Computed values

BiC3N3H6S6 (space group P-1); r²SCAN+rVV10; electron mass (at 2° from a) 0.59 m_e; electron mass (at 13° from the normal to the ab plane) 4.4 m_e; electron mass (at 14° from b) 7.6 m_e
potassium phosphinate (space group C2/c); DFT-r2SCAN; electron mass (at 10° from [101]) 0.58 m_e; electron mass (at 9° from [10−1]) 1.5 m_e; electron mass (along b) 5.7 m_e
Ga2TeSe2 (space group Cc); r²SCAN+rVV10; electron mass (at 7° from the normal to the ab plane) 0.17 m_e; electron mass (along b) 0.21 m_e; electron mass (at 7° from a) 0.24 m_e
ErYCBr2 (space group P3m1); r²SCAN+rVV10; electron mass (in the ab plane) 0.36 m_e; electron mass (along c) 2.5 m_e
Rb2LiAlAs2 (space group Ibam); r²SCAN+rVV10; electron mass (along b) 0.19 m_e; electron mass (along c) 0.20 m_e; electron mass (along a) 0.22 m_e
Tl5USe5 (space group C2/m); r²SCAN+rVV10; electron mass (along b) 1.3 m_e; electron mass (at 2° from a) 6.1 m_e; electron mass (at 2° from the normal to the ab plane) 41 m_e
AgH4F5 (space group I4_1/a); DFT-r2SCAN; electron mass (in the ab plane) 0.65 m_e; electron mass (along c) 0.62 m_e
BaMnSi2S6 (space group C2/c); DFT-r2SCAN; electron mass (at 4° from c) 0.68 m_e; electron mass (along b) 3.3 m_e; electron mass (at 4° from the normal to the bc plane) 8.4 m_e
BaCaCr2O8 (space group P-3m1); DFT-r2SCAN; electron mass (in the ab plane) 4.1 m_e; electron mass (along c) 8.9 m_e
monoclinic divanadium trioxide; r²SCAN+U; electron mass (at 12° from the normal to the bc plane) 1.1 m_e; electron mass (at 12° from c) 1.8 m_e
Co3Se4O10Cl2 (space group C2/m); r²SCAN+U; electron mass (at 8° from the normal to the bc plane) 3.7 m_e; electron mass (at 8° from c) 5.3 m_e; electron mass (along b) 36 m_e
Cs2Mg3F8 (space group C2/m); DFT-r2SCAN; electron mass (along b) 0.47 m_e; electron mass (at 2° from c) 0.50 m_e; electron mass (at 2° from the normal to the bc plane) 0.81 m_e
TmLuCu2O2Se2 (space group P4mm); DFT-r2SCAN; electron mass (in the ab plane) 0.21 m_e; electron mass (along c) 0.37 m_e
C12H9Cl4NO2 (space group P-1); r²SCAN+rVV10; electron mass (at 13° from a) 11 m_e; electron mass (at 19° from [110]) 44 m_e
Pb2In2Si2O9 (space group Pna2_1); DFT-r2SCAN; electron mass (along a) 0.62 m_e; electron mass (along b) 0.97 m_e; electron mass (along c) 1.3 m_e
KLuO2 (space group R-3m); DFT-r2SCAN; electron mass (in the ab plane) 0.63 m_e; electron mass (along c) 0.65 m_e
CsTaSiS5 (space group P-1); r²SCAN+rVV10; electron mass (at 4° from a) 0.21 m_e; electron mass (at 20° from b) 1.1 m_e
Co2MnFe3(PO4)6 (space group R3); r²SCAN+U; electron mass (in the ab plane) 36 m_e; electron mass (along c) 13 m_e
AgSeH (space group Ama2); DFT-r2SCAN; electron mass (along a) 0.12 m_e; electron mass (along b) 0.22 m_e; electron mass (along c) 0.34 m_e
Cd2Si(P2O7)2 (space group C2/c); DFT-r2SCAN; electron mass (at 10° from c) 0.55 m_e; electron mass (along b) 0.56 m_e; electron mass (at 10° from the normal to the bc plane) 0.63 m_e
LaPN2 (space group C2/c); DFT-r2SCAN; electron mass (at 8° from [10−1]) 0.63 m_e; electron mass (along b) 0.72 m_e; electron mass (at 8° from [101]) 0.99 m_e
olivine-type Mg2SiS4 (space group Pnma); DFT-r2SCAN; electron mass (along b) 0.34 m_e; electron mass (along a) 0.39 m_e; electron mass (along c) 1.3 m_e
RbUOsO6 (space group Imma); DFT-r2SCAN; electron mass (along c) 1.7 m_e; electron mass (along a) 3.3 m_e; electron mass (along b) 6.0 m_e
Na3Ca2BiO6 (space group Fddd); DFT-r2SCAN; electron mass (along a) 0.52 m_e; electron mass (along c) 0.54 m_e; electron mass (along b) 0.59 m_e
Ba3BiRuIrO9 (space group Cc); DFT-r2SCAN; electron mass (along b) 13 m_e; electron mass (along a) 17 m_e
Ag2CuVTe4 (space group P-42m); r²SCAN+rVV10; electron mass (in the ab plane) 3.8 m_e; electron mass (along c) 2.0 m_e
C9H9NO3S (space group P-1); r²SCAN+rVV10; electron mass (at 5° from a) 2.1 m_e; electron mass (at 16° from the normal to the ab plane) 23 m_e
AcAgMo2O8 (space group P-3m1); DFT-r2SCAN; electron mass (in the ab plane) 3.9 m_e; electron mass (along c) 7.3 m_e
C10H12FeN6O2PdS4 (space group P-1); r²SCAN+rVV10; electron mass (at 8° from [1−10]) 0.43 m_e; electron mass (at 4° from c) 0.91 m_e; electron mass (at 13° from [110]) 4.5 m_e
RbAsBrF3 (space group P-1); DFT-r2SCAN; electron mass (at 17° from a) 1.8 m_e; electron mass (at 15° from the normal to the ac plane) 3.3 m_e; electron mass (at 12° from [101]) 5.1 m_e
Li3CuSe2 (space group Ibam); DFT-r2SCAN; electron mass (along a) 0.35 m_e; electron mass (along c) 0.37 m_e; electron mass (along b) 0.43 m_e
CaMg2SbAs (space group P3m1); r²SCAN+rVV10; electron mass (in the ab plane) 0.27 m_e; electron mass (along c) 2.1 m_e